Relaxed structures from a DFT study of an As vacancy near the interface of HfO2 on GaAs(110)

They can include metastable forms and reference structures, such as a clean host or a free molecule. Learned potentials proposed many of the starting structures, and made any amorphous part.

A periodic cell (As95Ga96H8Hf78O156, net moment 1 μB), relaxed in HSE06:
433
Lattice="11.3358 12.0234 0 -11.3358 12.0234 0 -0.0142 0.5917 27.5038" pbc="T T T"
As -4.288 12.136 0.011
As 7.052 12.139 0.016
Ga -3.134 14.298 0.101
Ga 8.211 14.296 0.109
As -10.097 12.132 0.303
As 1.257 12.128 0.311
As -4.449 16.397 0.282
As 6.907 16.399 0.287
Ga -8.516 14.076 0.45
Ga 2.841 14.069 0.443
As 1.337 16.061 0.441
As 1.314 4.041 0.463
Ga -2.637 10.37 0.481
Ga 8.693 10.366 0.478
Ga -2.816 6.158 0.639
Ga -8.683 10.157 0.569
Ga 2.669 10.152 0.576
Ga -2.835 18.18 0.627
As 1.298 8.079 0.728
As -3.991 8.31 0.658
As 7.328 8.309 0.657
As 1.285 20.103 0.718
Ga 2.629 6.023 0.803
Ga 2.631 18.055 0.796
As -1.523 2.183 2.226
Ga -5.492 12.217 2.211
Ga 5.859 12.216 2.221
As -1.524 14.202 2.194
Ga 0.011 0.232 2.406
As -7.027 10.247 2.37
As 4.318 10.247 2.384
Ga 0.021 12.256 2.407
As -7.046 14.148 2.434
As 4.308 14.146 2.426
Ga -5.68 16.2 2.416
Ga 5.67 16.2 2.417
Ga -0.018 4.084 2.513
As 4.311 6.207 2.525
Ga -5.63 8.245 2.508
Ga 5.698 8.237 2.519
Ga -0.024 16.108 2.46
As 4.326 18.236 2.502
As -1.373 6.141 2.58
As -1.375 10.253 2.563
As -1.385 18.16 2.563
As -1.382 22.272 2.56
Ga -0.075 8.205 2.714
Ga -0.085 20.223 2.703
Ga -2.817 14.189 4.307
Ga 8.527 14.195 4.348
Ga 2.879 10.249 4.417
Ga -8.47 10.251 4.398
As -9.909 12.247 4.432
As -4.261 12.207 4.366
As 1.437 12.244 4.434
As 7.09 12.205 4.378
As -4.261 16.178 4.428
As 1.47 16.184 4.41
As 7.083 16.182 4.436
As 1.453 4.162 4.502
Ga -2.852 6.16 4.521
Ga 2.856 6.189 4.521
As -4.224 8.204 4.506
As 7.1 8.197 4.518
Ga -2.838 10.232 4.516
Ga 8.496 10.221 4.518
Ga -8.422 14.196 4.468
Ga 2.926 14.19 4.453
Ga -2.861 18.182 4.51
Ga 2.864 18.215 4.487
As 1.476 8.219 4.571
As 1.474 20.24 4.553
As -1.399 14.215 6.34
As -1.409 2.197 6.413
As -7.085 10.224 6.427
As 4.263 10.218 6.45
Ga -5.655 12.214 6.39
Ga 5.701 12.206 6.401
Ga 0.039 16.207 6.401
Ga 0.013 0.199 6.454
Ga 0.032 4.185 6.533
As -1.392 6.194 6.493
As 4.265 6.186 6.533
Ga -5.667 8.219 6.477
Ga 5.672 8.206 6.507
As -1.381 10.211 6.497
Ga 0.032 12.222 6.463
As -7.076 14.215 6.509
As 4.278 14.197 6.488
Ga -5.652 16.208 6.459
Ga 5.687 16.197 6.46
As -1.388 18.214 6.466
As 4.285 18.215 6.491
Ga 0.027 20.226 6.53
As -1.388 22.229 6.5
Ga 0.03 8.205 6.551
Ga -8.499 10.223 8.442
As -4.201 12.199 8.367
As 7.123 12.197 8.404
Ga -2.802 14.222 8.36
Ga 8.517 14.22 8.443
As -4.224 16.222 8.45
As 1.469 16.22 8.388
Ga -2.852 6.206 8.457
As -4.245 8.227 8.473
As 1.457 8.197 8.539
As 7.102 8.215 8.499
Ga -2.774 10.194 8.513
Ga 2.854 10.225 8.473
Ga 8.555 10.201 8.522
As -9.932 12.215 8.488
As 1.417 12.211 8.503
Ga -8.531 14.21 8.498
Ga 2.855 14.193 8.488
As 7.087 16.212 8.474
Ga -2.809 18.231 8.463
Ga 2.879 18.22 8.506
As 1.456 20.217 8.516
As 1.42 4.216 8.613
Ga 2.875 6.202 8.573
Ga -5.625 12.185 10.345
As -1.339 14.238 10.335
Ga 5.704 12.213 10.394
As -7.034 14.228 10.44
Ga 0.078 16.239 10.374
Ga -5.665 16.274 10.444
As -1.418 2.198 10.497
As -1.484 6.257 10.478
Ga -5.683 8.241 10.457
Ga 5.648 8.24 10.488
As -7.119 10.231 10.454
As -1.329 10.17 10.528
As 4.218 10.234 10.501
Ga -11.305 12.239 10.534
As 4.244 14.183 10.504
Ga 5.641 16.195 10.472
As -1.388 18.216 10.454
As 4.276 18.236 10.532
Ga 0.06 20.191 10.532
As -1.33 22.212 10.53
Ga -0.13 4.249 10.556
As 4.243 6.218 10.607
Ga 0.074 8.154 10.564
Ga 0.037 12.214 10.561
H 0.438 4.355 12.24
As -4.037 12.204 12.215
As 7.302 12.22 12.277
Ga -2.809 14.316 12.255
As 1.537 16.196 12.335
Ga -3.015 6.253 12.395
As -4.265 16.236 12.432
Ga -2.921 18.267 12.368
As -4.344 8.274 12.477
As 7.051 8.255 12.471
Ga -2.756 10.131 12.512
Ga 8.588 10.149 12.53
Ga -8.571 10.198 12.468
Ga 2.732 10.166 12.506
Ga 8.542 14.326 12.541
As 7.024 16.223 12.48
As 1.48 8.038 12.594
As -9.924 12.248 12.599
Ga -8.105 13.861 12.574
Ga 2.912 14.149 12.603
As 1.466 20.144 12.564
As 1.376 12.215 12.656
Ga 2.981 18.171 12.651
Ga 2.998 5.998 12.847
Ga 5.646 12.092 13.947
Ga -0.061 4.497 14.015
Ga -5.624 12.061 13.952
As -1.299 14.372 14.204
Ga 0.006 16.529 14.154
As -1.677 6.268 14.396
Ga -0.164 8.219 14.394
As -7.191 10.244 14.412
As 4.139 10.215 14.431
As -1.639 18.282 14.41
Ga -0.135 20.242 14.421
As -1.272 2.428 14.503
Ga -5.71 8.254 14.533
Ga 5.725 8.318 14.55
Ga -5.559 16.212 14.526
Ga 5.678 16.194 14.549
Ga -0.203 12.233 14.634
Ga 11.17 12.304 14.561
As -6.929 14.116 14.618
As 4.333 14.09 14.588
As -1.549 10.21 14.686
As -1.479 22.265 14.657
As 4.274 18.218 14.765
As 4.452 6.216 14.872
O 1.265 5.221 15.057
H -2.352 14.44 15.289
O 1.159 17.064 15.45
O -4.86 11.657 15.619
O 6.431 11.658 15.614
H -4.756 8.482 15.752
H 6.677 8.588 15.765
O -4.27 16.127 15.961
O 7.006 16.161 15.967
O 0.411 8.038 16.277
O 0.417 20.051 16.313
O 0.143 0.614 16.467
O 0.09 12.752 16.515
Hf -6.953 11.911 16.647
Hf 4.366 11.927 16.642
Hf -3.003 5.594 16.738
Hf 1.558 6.244 16.673
Hf -2.982 17.639 16.741
Hf 1.579 18.283 16.829
O -2.67 7.89 17.208
O -2.661 19.905 17.202
Hf -1.085 9.047 17.337
O -2.24 15.855 17.316
Hf -1.094 21.089 17.33
Hf -0.985 2.274 17.415
O -2.338 3.789 17.38
O -4.792 6.299 17.442
Hf -4.078 11.621 17.398
Hf 7.227 11.592 17.379
O -4.794 18.298 17.433
O -8.582 10.751 17.492
O 2.723 10.755 17.49
O -8.247 13.216 17.453
O -5.474 13.215 17.474
O 3.075 13.217 17.486
O 5.854 13.201 17.486
O 2.851 4.9 17.587
O 3.172 7.474 17.599
O 8.52 13.3 17.604
Hf -0.94 14.355 17.647
Hf -4.42 14.89 17.623
Hf 6.931 14.879 17.618
O 3.244 19.51 17.644
O -2.812 13.349 17.659
O 2.901 16.945 17.708
O 0.161 5.547 17.834
O -5.952 10.515 17.805
O 5.359 10.506 17.803
O 8.977 10.64 17.808
O -2.342 10.657 17.817
O -6.267 15.803 17.82
Hf 4.608 5.938 17.926
O 5.096 15.804 17.866
Hf -10.034 12.2 18.043
Hf 4.648 17.961 18.017
O 1.053 2.478 18.122
Hf 1.296 12.198 18.071
O 0.255 17.588 18.068
O 1.078 14.492 18.214
Hf -8.168 15.058 18.341
Hf 3.207 15.051 18.39
Hf -7.629 9.289 18.494
Hf 3.678 9.276 18.474
O -2.607 5.953 18.739
O 0.053 10.412 18.694
O -2.608 17.987 18.741
O 0.052 22.469 18.69
Hf -3.898 7.569 18.924
Hf -3.933 19.581 18.906
O -0.537 0.983 19.04
O -0.688 7.906 19.036
O -0.526 12.96 19.128
O -0.696 19.981 19.056
O 5.24 7.739 19.186
O -6.052 7.759 19.231
O -4.057 11.796 19.491
O 7.283 11.798 19.48
Hf -0.752 5.84 19.564
Hf -1.986 11.678 19.615
Hf 9.357 11.725 19.567
Hf -0.785 17.973 19.649
O -0.879 3.575 19.714
O -4.185 15.246 19.652
O 7.155 15.232 19.661
O -0.918 15.487 19.684
O 7.634 9.264 19.847
O 2.147 9.057 19.865
O -3.652 9.283 19.868
O -6.456 17.248 19.949
O 2.149 21.105 19.87
O 2.21 3.784 19.994
O -9.41 12.734 19.968
O 1.925 12.71 19.995
O -7.023 14.185 20.029
O 4.917 17.26 19.988
O 4.328 14.177 20.05
O 2.245 15.787 20.053
O -7.134 10.361 20.225
O 4.184 10.363 20.212
Hf 0.689 2.431 20.377
Hf 0.155 9.114 20.372
Hf 0.718 14.445 20.442
Hf 0.158 21.2 20.378
Hf -5.057 10.484 20.637
Hf 6.264 10.493 20.614
O -4.092 6.836 20.826
O -4.109 18.836 20.803
Hf -2.549 3.432 20.912
O 8.972 13.307 20.938
Hf -2.565 15.418 20.928
Hf -5.829 15.487 20.942
O 0.661 6.369 20.99
O -2.387 13.274 20.981
Hf 5.531 15.48 20.964
O -1.2 10.582 21.094
O 0.663 18.404 21.059
O -1.224 22.645 21.075
O -1.939 5.336 21.202
Hf 5.236 6.793 21.222
Hf -7.854 12.623 21.227
Hf 3.483 12.617 21.247
O -1.944 17.313 21.221
Hf 5.261 18.835 21.255
O 3.289 19.095 21.45
Hf 2.254 5.161 21.544
O 3.277 7.068 21.456
O -5.916 12.118 21.589
O 5.418 12.117 21.595
Hf 2.269 17.19 21.57
O -1.289 8.05 21.703
Hf 3.117 9.165 21.739
O -1.282 20.087 21.672
Hf 3.119 21.192 21.749
O -6.05 8.833 21.881
O 5.276 8.822 21.855
O 0.169 1.292 22.051
O 0.919 3.681 22.098
O 0.162 13.317 22.094
O 0.905 15.718 22.124
O -4.13 16.354 22.104
O 7.221 16.367 22.106
O 1.139 8.901 22.229
O -7.242 16.298 22.226
O 4.107 16.298 22.249
O 1.135 20.948 22.235
O 7.512 10.843 22.32
O -3.812 10.851 22.331
Hf -3.152 6.272 22.569
O -8.282 11.071 22.557
O 3.054 11.063 22.567
O -8.433 13.884 22.595
O 2.89 13.89 22.6
Hf -3.183 18.282 22.564
O -5.416 14.346 22.703
O 5.931 14.345 22.708
Hf -2.15 21.61 22.729
O -2.02 3 22.834
Hf -2.138 9.584 22.751
Hf 9.677 12.935 22.836
Hf -1.668 12.935 22.88
O -2.029 15.021 22.856
Hf 0.189 7.243 23.059
Hf 0.189 19.274 23.059
O -5.466 6.517 23.179
O -5.473 18.532 23.154
O -3.593 8.275 23.341
O -3.599 20.288 23.312
O 1.758 5.887 23.366
Hf -5.084 12.278 23.385
Hf 6.26 12.271 23.385
O 1.776 17.928 23.386
O -1.349 6.052 23.621
O -1.366 18.089 23.608
Hf 0.969 2.399 23.716
Hf 0.96 14.432 23.75
O -1.31 11.153 23.808
O 10.02 11.154 23.782
Hf 5.8 8.649 23.883
Hf -5.53 8.653 23.911
O -7.81 8.85 23.948
O 3.529 8.841 23.945
O -3.437 13.167 24.04
O 7.914 13.163 24.016
Hf -7.118 15.066 23.95
Hf 4.225 15.065 23.965
Hf -3.758 15.21 23.999
Hf 7.597 15.208 23.994
O -1.079 8.6 24.19
O -1.098 20.631 24.177
O -5.8 10.611 24.291
O 5.538 10.603 24.287
O -3.524 5.32 24.47
Hf -7.914 11.382 24.548
O -6.741 12.98 24.484
O 4.599 12.974 24.48
O -3.541 17.346 24.465
O -0.611 1.45 24.581
Hf 3.426 11.375 24.556
O -0.612 13.473 24.621
O -9.622 12.427 24.661
O 1.723 12.429 24.675
O 2.421 3.218 24.83
O 3.992 5.051 24.764
O 2.426 15.246 24.842
O 4.006 17.067 24.794
O 0.181 4.236 24.907
O 0.178 16.264 24.902
O -5.43 15.568 25.009
O 5.924 15.564 25.007
O 0.888 7.279 25.164
Hf -5.534 17.713 25.175
Hf 5.82 17.709 25.184
O 0.868 19.31 25.165
Hf 2.019 5.251 25.278
O 0.958 9.869 25.346
Hf 2.028 17.279 25.288
O 0.938 21.897 25.337
Hf -1.526 5.088 25.379
Hf -0.027 11.669 25.403
Hf -1.533 17.118 25.362
Hf -0.044 23.697 25.383
O 5.691 7.628 25.538
O -5.64 7.624 25.559
Hf 2.553 8.536 25.672
Hf 2.532 20.571 25.667
O -2.526 3.373 25.785
O -2.536 15.408 25.783
Hf -0.598 8.573 26.089
Hf -0.618 20.6 26.077
O -7.935 10.322 26.307
O 3.418 10.312 26.314
O 3.106 6.764 26.427
O 3.097 18.804 26.418
O -1.594 6.782 26.575
O -1.324 10.428 26.606
O -1.609 18.804 26.563
O -1.341 22.459 26.592
H 3.893 14.634 26.797
H -7.46 14.651 26.808
H -4.902 8.838 26.965
H 6.411 8.843 26.967

A periodic cell (As95Ga96H8Hf78O156, charge -1), relaxed in HSE06:
433
Lattice="11.3358 12.0234 0 -11.3358 12.0234 0 -0.0142 0.5917 27.5038" pbc="T T T"
As -4.288 12.137 0.018
As 7.053 12.138 0.023
Ga -3.135 14.3 0.1
Ga 8.21 14.297 0.114
As -10.098 12.134 0.311
As 1.258 12.127 0.309
As -4.453 16.398 0.281
As 6.906 16.401 0.288
Ga 2.842 14.069 0.443
As 1.338 16.061 0.44
As 1.318 4.043 0.474
Ga -2.635 10.372 0.486
Ga 8.694 10.366 0.487
Ga -8.513 14.076 0.463
Ga -2.815 6.158 0.645
Ga -8.681 10.159 0.572
Ga 2.672 10.152 0.576
Ga -2.835 18.176 0.63
As 1.297 8.08 0.732
As -3.99 8.312 0.661
As 7.329 8.307 0.662
As 1.287 20.104 0.722
Ga 2.632 6.026 0.812
Ga 2.632 18.055 0.795
As -1.522 2.185 2.233
Ga -5.489 12.22 2.221
Ga 5.86 12.213 2.229
As -1.522 14.202 2.191
Ga 0.013 0.234 2.42
As 4.319 10.243 2.387
As -7.027 10.251 2.375
Ga 0.022 12.253 2.408
As -7.047 14.148 2.449
As 4.309 14.145 2.427
Ga -5.678 16.2 2.423
Ga 5.67 16.201 2.421
Ga -0.015 4.084 2.527
As 4.311 6.207 2.538
Ga -5.63 8.248 2.512
Ga 5.702 8.235 2.531
Ga -0.022 16.107 2.462
As 4.327 18.238 2.502
As -1.373 6.14 2.587
As -1.374 10.252 2.569
As -1.383 18.16 2.564
As -1.381 22.272 2.571
Ga -0.072 8.203 2.724
Ga -0.083 20.224 2.708
Ga -2.812 14.188 4.308
Ga 2.881 10.241 4.423
Ga -8.47 10.26 4.406
As -4.259 12.208 4.375
As 1.441 12.237 4.432
As 7.09 12.203 4.386
Ga 8.527 14.194 4.358
As -4.257 16.177 4.432
As 1.473 16.184 4.411
As 7.081 16.182 4.44
As 1.451 4.161 4.52
Ga -2.854 6.161 4.529
Ga 2.861 6.185 4.544
As -4.227 8.207 4.511
As 7.103 8.195 4.53
Ga -2.836 10.232 4.526
Ga 8.5 10.222 4.535
As -9.914 12.252 4.451
Ga -8.418 14.197 4.494
Ga 2.926 14.187 4.454
Ga -2.856 18.181 4.514
Ga 2.864 18.219 4.487
As 1.475 8.213 4.585
As 1.477 20.245 4.556
As -1.386 14.21 6.333
As -1.417 2.196 6.426
As -7.091 10.238 6.435
Ga -5.648 12.222 6.408
Ga 5.697 12.198 6.409
Ga 0.045 16.206 6.406
Ga 0.018 0.206 6.491
As -1.401 6.192 6.504
Ga -5.677 8.231 6.481
Ga 5.679 8.198 6.528
As -1.382 10.207 6.508
As 4.263 10.207 6.457
Ga 0.037 12.213 6.463
As -7.075 14.219 6.535
As 4.276 14.193 6.489
Ga -5.641 16.203 6.473
Ga 5.679 16.198 6.463
As -1.376 18.218 6.462
As 4.281 18.221 6.489
Ga 0.032 20.234 6.538
As -1.388 22.234 6.52
Ga 0.028 4.183 6.557
As 4.269 6.178 6.558
Ga 0.029 8.198 6.572
As -4.205 12.207 8.39
As 7.112 12.187 8.414
Ga -2.785 14.212 8.354
As -4.186 16.221 8.444
As 1.473 16.22 8.394
Ga -2.88 6.217 8.458
As -4.264 8.241 8.478
As 7.104 8.207 8.527
Ga -8.507 10.25 8.456
Ga -2.777 10.198 8.53
Ga 2.851 10.203 8.482
As -9.934 12.243 8.528
As 1.422 12.197 8.501
Ga 2.85 14.187 8.489
Ga 8.499 14.216 8.453
As 7.072 16.213 8.477
Ga -2.789 18.236 8.464
Ga 2.872 18.23 8.504
As 1.458 20.232 8.522
As 1.409 4.209 8.638
Ga 2.881 6.181 8.613
As 1.455 8.177 8.561
Ga 8.561 10.202 8.555
Ga -8.494 14.225 8.564
As -1.318 14.228 10.325
Ga -5.651 12.23 10.371
Ga 5.688 12.191 10.404
Ga -5.649 16.23 10.416
Ga 0.087 16.238 10.388
As -1.446 2.196 10.503
As -1.519 6.272 10.475
Ga 5.632 8.2 10.517
Ga -5.707 8.265 10.465
As -1.317 10.147 10.539
As 4.211 10.199 10.51
As -7.126 10.265 10.462
As -7.057 14.243 10.536
As 4.24 14.173 10.504
Ga 5.623 16.197 10.475
As -1.367 18.227 10.451
As 4.268 18.245 10.525
Ga -0.187 4.258 10.552
As 4.248 6.162 10.649
Ga 0.095 8.123 10.614
Ga 0.042 12.195 10.56
Ga -11.264 12.284 10.626
Ga 0.072 20.214 10.551
As -1.306 22.244 10.557
As -4.037 12.2 12.216
Ga -2.798 14.3 12.234
H 0.303 4.386 12.255
As 7.289 12.202 12.281
Ga -3.041 6.253 12.4
As -4.245 16.222 12.434
As 1.538 16.199 12.355
Ga -2.915 18.258 12.35
As 7.055 8.244 12.483
As -4.359 8.28 12.48
Ga 2.717 10.026 12.513
Ga -2.764 10.131 12.512
Ga 8.597 10.14 12.547
Ga -8.583 10.383 12.474
Ga 8.508 14.32 12.541
As 6.998 16.223 12.487
As 1.539 7.817 12.609
As 1.408 12.144 12.635
As -9.813 12.533 12.631
Ga 2.904 14.127 12.598
Ga 2.962 18.21 12.634
As 1.499 20.243 12.563
Ga -8.28 14.716 12.687
Ga 3.066 5.467 12.88
Ga -5.639 12.127 13.948
Ga 5.628 12.055 13.943
Ga -0.133 4.492 14.025
As -1.289 14.347 14.175
Ga -0.011 16.519 14.175
As -1.716 6.285 14.413
Ga -0.135 8.192 14.36
As 4.127 10.172 14.436
As -7.188 10.28 14.404
As -1.618 18.31 14.37
Ga -0.118 20.268 14.405
As -1.319 2.413 14.509
Ga -5.736 8.273 14.527
Ga 5.701 8.257 14.546
Ga 11.221 12.331 14.501
Ga -0.175 12.214 14.588
As -6.889 14.122 14.634
As 4.322 14.068 14.588
Ga -5.464 16.13 14.591
Ga 5.651 16.19 14.555
As -1.511 10.187 14.663
As -1.451 22.295 14.659
As 4.249 18.23 14.751
As 4.49 6.114 14.867
O 1.241 5.203 15.032
H -2.348 14.371 15.258
O 1.116 17.033 15.496
O 6.416 11.622 15.614
O -4.85 11.716 15.625
H -4.788 8.491 15.752
H 6.622 8.519 15.789
O 6.989 16.153 15.976
O -4.153 16.045 16.068
O 0.4 8.035 16.276
O 0.425 20.051 16.31
O 0.147 0.616 16.454
O 0.122 12.735 16.48
Hf 1.534 6.237 16.648
Hf -6.976 11.91 16.639
Hf 4.361 11.911 16.637
Hf -3.012 5.572 16.735
Hf -2.898 17.612 16.705
Hf 1.634 18.3 16.8
O -1.728 16.057 17.05
O -2.68 7.931 17.218
O -2.65 19.872 17.184
Hf -1.085 9.062 17.322
Hf -1.092 21.074 17.324
Hf -0.995 2.247 17.385
O -2.35 3.769 17.386
O -4.786 6.309 17.435
Hf -4.079 11.641 17.393
Hf 7.222 11.565 17.375
O -8.283 13.211 17.444
O -4.788 18.242 17.447
O -8.584 10.742 17.492
O 2.712 10.746 17.488
O 3.085 13.205 17.496
O 5.857 13.181 17.476
Hf -0.903 14.355 17.534
O 2.808 4.912 17.597
O 3.165 7.476 17.553
O -5.549 13.165 17.564
O 8.519 13.273 17.605
O -2.858 13.484 17.592
Hf 6.935 14.858 17.623
O 2.958 16.924 17.646
O 3.286 19.509 17.642
Hf -4.565 14.842 17.671
O 0.131 5.549 17.811
O -5.942 10.502 17.793
O 5.349 10.496 17.81
O 8.974 10.62 17.814
O -2.319 10.721 17.785
O -6.34 15.804 17.808
Hf 4.596 5.938 17.894
O 5.123 15.789 17.903
Hf -10.047 12.187 18.034
Hf 4.671 17.953 18.024
O 1.023 2.492 18.114
Hf 1.298 12.198 18.067
O 1.088 14.49 18.198
O 0.458 17.701 18.202
Hf -8.23 15.061 18.333
Hf 3.209 15.052 18.38
Hf -7.614 9.292 18.49
Hf 3.667 9.26 18.459
O -2.611 5.957 18.731
O 0.041 10.414 18.706
O -2.587 17.926 18.717
O 0.058 22.454 18.683
Hf -3.889 7.583 18.919
Hf -3.927 19.529 18.872
O -0.542 0.976 19.033
O -0.693 7.904 19.03
O -0.533 12.971 19.099
O -0.75 19.983 19.073
O 5.22 7.714 19.167
O -6.034 7.77 19.24
O -4.03 11.818 19.487
O 7.281 11.793 19.478
Hf -0.757 5.838 19.555
Hf -1.958 11.675 19.618
Hf 9.349 11.723 19.561
O -4.203 15.256 19.649
Hf -0.77 17.954 19.648
O -0.883 3.585 19.734
O 7.159 15.217 19.67
O -0.929 15.519 19.671
O 7.575 9.237 19.795
O 2.14 9.034 19.856
O -3.635 9.305 19.855
O 2.151 21.103 19.868
O 2.186 3.78 20.001
O -9.415 12.745 19.959
O 1.913 12.714 19.993
O -7.034 14.195 20.029
O 2.24 15.798 20.035
O -6.474 17.236 19.954
O 4.922 17.271 19.995
O 4.319 14.177 20.055
O 4.169 10.349 20.203
O -7.13 10.372 20.219
Hf 0.669 2.427 20.383
Hf 0.151 9.101 20.37
Hf 0.699 14.458 20.41
Hf 0.151 21.188 20.373
Hf -5.048 10.502 20.622
Hf 6.25 10.479 20.592
O -4.084 6.855 20.829
O -4.107 18.818 20.785
Hf -2.553 3.436 20.918
O 8.977 13.308 20.94
Hf -2.568 15.423 20.919
O 0.654 6.367 20.988
O -2.376 13.281 20.973
Hf -5.849 15.494 20.959
Hf 5.526 15.482 20.956
O -1.19 10.581 21.104
O 0.647 18.419 21.089
O -1.234 22.634 21.065
O -1.948 5.345 21.199
Hf 5.235 6.797 21.195
Hf -7.857 12.629 21.218
Hf 3.47 12.62 21.244
O -1.946 17.313 21.234
Hf 5.268 18.854 21.25
O 3.292 19.1 21.448
Hf 2.248 5.16 21.548
O 3.276 7.062 21.462
O -5.913 12.128 21.58
O 5.405 12.111 21.581
Hf 2.263 17.199 21.561
O -1.296 8.05 21.709
Hf 3.112 9.16 21.731
O -1.293 20.091 21.687
Hf 3.114 21.197 21.742
O 5.271 8.821 21.845
O -6.05 8.848 21.88
O 0.169 1.284 22.057
O 0.914 3.675 22.108
O 0.159 13.327 22.077
O 0.903 15.724 22.108
O -4.136 16.35 22.102
O 7.217 16.373 22.109
O 1.137 8.896 22.228
O -7.26 16.286 22.241
O 4.095 16.291 22.244
O 1.132 20.954 22.235
O 7.505 10.835 22.302
O -3.811 10.857 22.323
Hf -3.154 6.277 22.569
O -8.279 11.075 22.551
O 3.047 11.059 22.561
O -8.434 13.876 22.602
O 2.884 13.888 22.605
Hf -3.187 18.284 22.559
O -5.423 14.346 22.714
O 5.928 14.346 22.7
Hf -2.154 21.612 22.733
O -2.022 3.003 22.84
Hf -2.139 9.588 22.755
Hf 9.674 12.939 22.84
Hf -1.666 12.94 22.873
O -2.033 15.023 22.85
Hf 0.185 7.243 23.063
O -5.48 18.531 23.14
Hf 0.185 19.279 23.063
O -5.468 6.524 23.177
O -3.595 8.283 23.348
O -3.605 20.289 23.307
O 1.75 5.885 23.37
Hf -5.086 12.28 23.38
Hf 6.256 12.266 23.364
O 1.78 17.931 23.385
O -1.353 6.052 23.624
O -1.371 18.097 23.614
Hf 0.971 2.392 23.72
Hf 0.963 14.437 23.73
O -1.312 11.157 23.809
O 10.017 11.158 23.783
Hf 5.794 8.645 23.872
Hf -5.533 8.657 23.91
O 3.525 8.842 23.944
O -7.815 8.861 23.951
O -3.438 13.166 24.034
O 7.906 13.161 24.009
Hf -7.123 15.058 23.965
Hf 4.221 15.064 23.959
Hf -3.762 15.21 23.994
Hf 7.59 15.207 23.994
O -1.08 8.602 24.193
O -1.107 20.637 24.188
O -5.798 10.614 24.291
O 5.538 10.601 24.275
O -3.53 5.322 24.472
Hf -7.915 11.376 24.545
Hf 3.427 11.37 24.548
O -6.742 12.975 24.491
O 4.6 12.97 24.469
O -3.545 17.345 24.46
O -0.613 1.451 24.586
O -0.606 13.478 24.61
O -9.624 12.422 24.663
O 1.725 12.424 24.671
O 2.414 3.215 24.841
O 3.987 5.048 24.772
O 2.422 15.247 24.837
O 4.004 17.067 24.79
O 0.176 4.24 24.918
O 0.177 16.268 24.896
O -5.431 15.569 25.012
O 5.919 15.564 25.005
O 0.886 7.28 25.167
Hf -5.537 17.713 25.166
Hf 5.816 17.712 25.181
O 0.866 19.311 25.169
Hf 2.014 5.252 25.284
O 0.956 9.87 25.349
Hf 2.026 17.279 25.284
O 0.935 21.897 25.341
Hf -1.533 5.089 25.382
Hf -0.024 11.674 25.4
Hf -1.536 17.118 25.36
Hf -0.046 23.696 25.387
O 5.689 7.628 25.53
O -5.646 7.625 25.558
Hf 2.551 8.537 25.672
Hf 2.53 20.572 25.67
O -2.532 3.371 25.785
O -2.539 15.407 25.779
Hf -0.6 8.577 26.093
Hf -0.62 20.599 26.082
O -7.936 10.323 26.309
O 3.419 10.312 26.312
O 3.103 6.766 26.431
O 3.097 18.804 26.416
O -1.595 6.783 26.577
O -1.324 10.432 26.607
O -1.61 18.801 26.566
O -1.341 22.461 26.599
H 3.892 14.633 26.794
H -7.458 14.652 26.818
H -4.898 8.835 26.964
H 6.411 8.843 26.972
